adsorbate-free W(110) against non-crystalline Si3N4 with 4.3 NH2 and 4.3 NH per square nanometre, initial uptake of HfCl4 after the inhibitor 2,2,6,6-tetramethyl-3,5-heptanedione (enol) (100 Pa; a full layer wherever it stays), precursor partial pressure 10 Pa by transition-state theory on rev-vdW-DF2//r2SCAN+rVV10 (no better than guessing on published processes) (remark: this method missed its lab check on sticking probabilities; first steps on ideal surfaces, not a film's selectivity; one patch of a glass that a learned potential made; the limits are for a further step that takes 1 s or no time; the slab has a lower form; this approach missed its lab check on selectivity; uptake on Si3N4 may be too high; uptake on W(110) is rough) -> lower bound on log10(r_uptake on W(110) / r_uptake on Si3N4) at 350 °C -9.6, maximum log10 ratio of uptake rates, W(110) over Si3N4, at 350 °C (upper bound) -8.4